DFT results

formula; space group; theory; energy of formation [eV/atom]
Hg1 S2 Ta7; No. 123; r2SCAN+rVV10; -0.42